First-principles data

mBEEF predicts that Ta2NbP (Cmcm) has a DOS near EF (about ±0.2 eV) of 0.448 states/eV per atom.